First-principles data

compound, case, method, remark, computed centroid of the lowest minority-spin in-gap impurity band above the VBM [eV], computed lower edge of the lowest minority-spin in-gap impurity band relative to the VBM [eV], computed lowest minority-spin in-gap IB top above the VBM [eV], filling of the lowest minority-spin dopant-induced band in the energy gap [%], fraction on Mn of the lowest minority-spin impurity band in the gap [%], neighbor-atom character around Mn of the lowest in-gap impurity band in the minority-spin channel [%]
"Mn-doped 4H-SiC (P6₃mc, 3.0×10²¹ cm⁻³, 6.25% of C sites substituted)", "ordered neutral dopants, h site next to 4 Si, undoped-host r2SCAN lattice, site symmetry Cs, no SOC", TASK on r²SCAN geometries, "not checked against measurements; another form is close in energy, and other methods may prefer it", 0.27, -0.16, 0.59, 100, 47, 24